gas-phase transition state for the protolysis AlH(CH3)2 + CH3C(O)OH → AlH(CH3C(O)O)(CH3) + CH4, S = 0 pathway; ωB97X-D3(BJ); Al-C distance (breaking bond) 2.10 Å; Al-C Mayer bond order (breaking bond) 0.68; H-O distance (breaking bond) 1.19 Å; H-O Mayer bond order (breaking bond) 0.52; Al-O distance (forming bond) 1.88 Å; Al-O Mayer bond order (forming bond) 0.64
the aqueous cleavage of the Si-N bond of Si(NH2)2(OH)-N(SiH3)2 (a cluster model of silicon nitride) by H2PO4⁻, 3 further explicit waters, etchant at 1 mol/L, an alternative to the lowest path found, associative path; ωB97M-V/SMD//B3LYP-D4 (remark: this method missed its lab check; ωB97M-V's Si-N barriers are far below those from measured etch rates); Gibbs energy barrier at 25 °C (largest rise from the reactants or any minimum reached first) 35.9 kJ/mol
Os in P63/mmc, free-standing 0.65 nm thick (0001) film, 3 atomic layers, with 7.7 N atoms/nm² adsorbed in an ordered layer on the top face; RPBE on rescaled r2SCAN geometries (remark: not checked against measurements); adsorption energy per N atom (against ½ N2, negative if bound, without zero-point energy) -0.02 eV
α-MoTe2, iridium-on-molybdenum substitution; r2SCAN+rVV10 with HSE06 band edges (remark: spin-orbit coupling matters here, and is left out; less sure for a partly filled d or f shell); transition level above valence band (+1/0) 0.57 eV; transition level below conduction band (+1/0) 0.62 eV; transition level above valence band (0/-1) 1.01 eV; transition level below conduction band (0/-1) 0.18 eV